Simulation summary

In2CoNiSb2 in R3m, +1% biaxial strain in the (10-10) plane / LDA / near-Fermi-level density of states (DOS, window half-width ≈ 0.2 eV): 0.410 states/eV per atom
NiSi in Immm / r2SCAN / near-Fermi-level density of states (DOS, window half-width ≈ 0.2 eV): 0.532 states/eV per atom / ⟨vF⟩: 4.506 10⁵ m/s
CoNi3 in R-3m, #166, under biaxial strain of +2.4% in the (0001) plane, other dimensions fixed / HSE06 / near-Fermi-level density of states (DOS, window half-width ≈ 0.2 eV): 0.395 states/eV per atom / spin polarisation of the electronic states near the Fermi level: -43.00 % / maximum spin magnetic moment on a single atom: 2.020 Bohr magnetons / strain energy Es: 14.34 meV per atom / half-trace of the in-plane stress tensor (compression negative): -1.166 GPa; vs experiment: unstrained CoNi3 (Fm-3m): ordered moment 1.9 μB (for Co, neutron diffraction)
NiCuAl2 in P-6m2, #187 / PBEsol / near-Fermi-level density of states (DOS, window half-width ≈ 0.2 eV): 0.373 states/eV per atom / ⟨vF⟩: 5.964 10⁵ m/s / isotropic shear modulus μ (Hill approximation): 69.54 GPa / VRH Young's modulus: 178.7 GPa / C11: 202.7 GPa / C12: 93.29 GPa
Ti3Ru4Ir in R-3m, #166 / PBEsol / near-Fermi-level density of states (DOS, window half-width ≈ 0.2 eV): 0.789 states/eV per atom / isotropic shear modulus μ (Hill approximation): 81.23 GPa / VRH Young's modulus: 220.1 GPa / C11: 377.6 GPa / C12: 231.8 GPa / C13: 163.7 GPa
fluorite-type LuH2 in Fm-3m, #225 / AM05 / near-Fermi-level density of states (DOS, window half-width ≈ 0.2 eV): 0.191 states/eV per atom / ⟨vF⟩: 7.244 10⁵ m/s
TiNbZn in Imm2, #44 / HSE06 / near-Fermi-level density of states (DOS, window half-width ≈ 0.2 eV): 0.424 states/eV per atom / ⟨vF⟩: 4.357 10⁵ m/s
ordered YP0.75Sb0.25 in Cmmm, #65 / OFR2 / near-Fermi-level density of states (DOS, window half-width ≈ 0.2 eV): 0.105 states/eV per atom
BaGe2 in P-3m1, #164 / LDA / near-Fermi-level density of states (DOS, window half-width ≈ 0.2 eV): 0.141 states/eV per atom
Mn2Sn in P4/nmm, #129 / HSE06 / near-Fermi-level density of states (DOS, window half-width ≈ 0.2 eV): 0.274 states/eV per atom / spin polarisation of the electronic states near the Fermi level: 0.76 % / maximum spin magnetic moment on a single atom: 4.380 Bohr magnetons
La2AsSe in Pmmn, #59 / r2SCAN / near-Fermi-level density of states (DOS, window half-width ≈ 0.2 eV): 0.370 states/eV per atom / isotropic shear modulus μ (Hill approximation): 41.19 GPa / VRH Young's modulus: 103.5 GPa / Hill-averaged Poisson ratio: 0.257 / longitudinal sound speed in the polycrystalline material: 4.518 km/s / polycrystalline shear wave velocity: 2.586 km/s
CaAg2In in Fm-3m / LDA / near-Fermi-level density of states (DOS, window half-width ≈ 0.2 eV): 0.440 states/eV per atom / ⟨vF⟩: 8.120 10⁵ m/s